Computed values

an O vacancy holding one H in amorphous In-Si oxide (In:Si = 14:1), mean over sites by DD-PBE0 (remark: a learned potential made the glass; not checked against measurements; in r2SCAN it would probably ionise first at some sites) -> lowest activation energy for one-step transfer of H from metal to oxygen forming OH, charge +1 1.07 eV, easiest single-hop barrier for hydrogen migration among the metal cations, charge state +1 1.49 eV
interstitial F in amorphous In-Ga oxide (In:Ga = 2:1), mean over 4 sites with 1 In + 1 Ga around the defect's anion by HSE06 (remark: a learned potential made the glass; not checked against measurements; a lower hop is often missed; one hop doesn't show how mobile it is) -> lowest F hopping barrier, q = -1 0.39 eV
O vacancy occupied by a single H atom in amorphous In-Ga-Sn-O (In:Ga:Sn = 4:1:1), site average by DD-PBE0 (remark: a learned potential made the glass; not checked against measurements; in r2SCAN it would probably ionise first at some sites) -> lowest activation energy for one-step transfer of H from metal to oxygen forming OH, charge +1 1.07 eV, easiest single-hop barrier for hydrogen migration among the metal cations, charge state +1 1.85 eV
O-site F dopant in a-InGaZnO4 (3 K/ps quench), site average by HSE06 (remark: a learned potential made the glass; not checked against measurements; a lower hop is often missed; one hop doesn't show how mobile it is) -> lowest F hopping barrier, q = +1 1.63 eV